Cd2Sc3AlO8 (space group R-3m), at the lattice parameters of Zn2Sc3AlO8 by PBEsol => CBM effective mass 0.37 m_0
TiMo3 (space group Immm) by PBEsol => formation energy -0.14 eV atom⁻¹
Sn2As2Se5 (space group P-3m1), +4.5% shear strain between [1-100] and [0001] by MACE-MPA-0+D3(BJ) (machine-learned potential) => E_strained − E_unstrained 2.417 meV per atom, stress in shear 0.376 GPa
Na2La2SbCl5 (space group I4/mmm), at 1 GPa by r2SCAN+D3(BJ) => cell parameter a 6.065 angstrom, length of lattice vector c 17.55 angstrom, crystallographic density Dx 3.204 g/cc, average nearest-neighbor distance 2.860 angstrom, shortest La nearest-neighbour distance 2.734 angstrom, distance from La to its farthest first-shell neighbor 3.033 angstrom